First-principles data

At the the study of a defect (r2SCAN, against HSE06's band edges, with one trapped carrier's self-interaction removed) level, Al on Mg's site in Mg2GeO4 [Fd-3m] shows an energy of formation of the defect with the Fermi energy at the gap centre, in the growth limit that favours it of -0.57 eV.
At the the study of a defect (r2SCAN, against HSE06's band edges) level, the nitrogen vacancy in orthorhombic CaSiN₂ (calcium silicon nitride) [No. 19] shows an energy of formation of the defect with the Fermi energy at the gap centre, in the growth limit that favours it of 2.07 eV.